{"formula": "amorphous InGaZnO4", "case": "O atom (neighbours Zn at 2.04 Å (which has 4 O), In at 2.11 Å (4 O), In at 2.16 Å (5 O), In at 2.22 Å (6 O); 3.15 Å from the defect) at an O vacancy (charge +1; the missing O was bonded to 1 In and 2 Ga; nearest metals Ga at 2.2 Å, In at 2.3 Å, Ga at 2.9 Å, In at 2.9 Å and Zn at 3.6 Å)", "xc": "LAK on r2SCAN geometries", "remark": "a learned potential made the glass; this form is never the stable one in HSE06", "atomic s spin population ρs in the PAW sphere [electrons]": 0.005, "spin-up minus spin-down p occupancy of the atom's PAW sphere [electrons]": 0.055}
{"formula": "a-GaZnO (Ga:Zn = 1:1)", "case": "Ga atom (neighbours O at 1.83, 1.84, 1.87 and 1.93 Å; nearest metal Zn at 3.07 Å; 4.59 Å from the defect) at an O vacancy (charge +1; the missing O was bonded to 2 Ga and 1 Zn; nearest metals Ga at 1.7 Å, Ga at 2.9 Å, Zn at 3.0 Å, Ga at 3.0 Å and Ga at 3.7 Å)", "xc": "HSE06 on r2SCAN geometries", "remark": "a learned potential made the glass; this form is never the stable one in HSE06", "atomic s spin population ρs in the PAW sphere [electrons]": 0.004, "spin-up minus spin-down p occupancy of the atom's PAW sphere [electrons]": 0.003, "d-projected spin population within the atomic PAW sphere [electrons]": 0.001}
{"formula": "amorphous oxide with a metal composition of In:Ga:Zn = 2:1:2", "case": "In atom (neighbours O at 2.01, 2.06, 2.08 and 2.09 Å; nearest metal Ga at 3.20 Å; 2.88 Å from the defect) at interstitial H (charge 0; as H on metal; nearest metals Zn at 1.7 Å, Ga at 2.0 Å, In at 2.9 Å, In at 3.0 Å and Ga at 3.2 Å)", "xc": "LAK on r2SCAN geometries", "remark": "a learned potential made the glass; the structure isn't a minimum in HSE06; this form is never the stable one in HSE06", "atomic s spin population ρs in the PAW sphere [electrons]": -0.001, "spin-up minus spin-down p occupancy of the atom's PAW sphere [electrons]": -0.001, "d-projected spin population within the atomic PAW sphere [electrons]": 0.000}
{"formula": "amorphous oxide with a metal composition of In:Ga:Zn = 2:1:3", "case": "O atom (neighbours Ga at 1.80 Å (which has 3 O), Zn at 1.97 Å (4 O), In at 2.12 Å (6 O); 2.76 Å from the defect) at an O vacancy holding one H (charge 0; as H on metal; the missing O was bonded to 2 In, 1 Ga and 1 Zn; nearest metals Zn at 2.1 Å, In at 2.2 Å, In at 2.2 Å, Ga at 2.2 Å and Zn at 3.4 Å)", "xc": "HSE06 on r2SCAN geometries", "remark": "a learned potential made the glass; this form is never the stable one in HSE06", "atomic s spin population ρs in the PAW sphere [electrons]": 0.002, "spin-up minus spin-down p occupancy of the atom's PAW sphere [electrons]": 0.041}